Computed values

## α-aluminium oxide (R-3c), Mg–N complex (Mg_Al–N_O), Q = 0, S = 1, ~C1
HSE06 hybrid DFT results
spin population summed over all Al atoms: 0.02 electrons
spin population summed over all Mg atoms: 0.02 electrons
spin population summed over all N atoms: 1.59 electrons
spin population summed over all O atoms: 0.37 electrons

## wurtzite aluminium nitride (P6_3mc), Ge–vacancy complex (Ge_Al–V_Al), charge state -1, total spin 1/2, point group approx. Cs
HSE06 hybrid DFT results
spin population summed over all Al atoms: 0.00 electrons
spin population summed over all Ge atoms: 0.00 electrons
spin population summed over all N atoms: 1.00 electrons

## orthorhombic hafnium dioxide (Pca2_1), Al–Ta complex (Al_Hf–Ta_Hf), q = +1, S = 1/2, approximately C1 symmetry
DD-PBE0 on HSE06 geometries results
remark: the electron may be partly the host's own
spin population summed over all Al atoms: -0.01 electrons
spin population summed over all Hf atoms: -0.02 electrons
spin population summed over all O atoms: 1.03 electrons
spin population summed over all Ta atoms: 0.00 electrons

## 4H-SiC (P63mc), Al on Si's site next to Al on Si's site, 4H polytype, charge 0, spin 1, on the quasi-cubic site of Si and the quasi-cubic site of Si, about Cs symmetry
HSE06 hybrid DFT results
remark: the ground state is unsure; probably depends on the cell's size
spin population summed over all Al atoms: 0.06 electrons
spin population summed over all C atoms: 1.91 electrons
spin population summed over all Si atoms: 0.03 electrons

## ZrSiO4 (I41/amd), Al on Si's site next to interstitial H, charge -1, spin 1/2, about C1 symmetry
HSE06 hybrid DFT results
remark: this charge is never the stable one
spin population summed over all Al atoms: 0.00 electrons
spin population summed over all H atoms: 0.02 electrons
spin population summed over all O atoms: 0.21 electrons
spin population summed over all Si atoms: 0.02 electrons
spin population summed over all Zr atoms: 0.75 electrons

## MgO (Fm-3m), Al on Mg's site next to Sc on Mg's site, charge +1, spin 1/2, about C2v symmetry
HSE06 hybrid DFT results
spin population summed over all Al atoms: 0.01 electrons
spin population summed over all Mg atoms: 0.10 electrons
spin population summed over all O atoms: 0.20 electrons
spin population summed over all Sc atoms: 0.68 electrons

## tetragonal germanium oxide, Al–N complex (Al_Ge–N_O), q = +1, S = 1/2, approximately C1 symmetry
r2SCAN on HSE06 geometries results
remark: this charge is never the stable one
spin population summed over all Al atoms: 0.00 electrons
spin population summed over all Ge atoms: 0.01 electrons
spin population summed over all N atoms: 0.77 electrons
spin population summed over all O atoms: 0.23 electrons

## hexagonal lanthanum(III) oxide, Al–Zr complex (Al_La–Zr_La), charge state 0, total spin 1/2, point group approx. Cs
HSE06 hybrid DFT results
remark: this charge is never the stable one
spin population summed over all Al atoms: 0.01 electrons
spin population summed over all La atoms: 0.17 electrons
spin population summed over all O atoms: 0.35 electrons
spin population summed over all Zr atoms: 0.47 electrons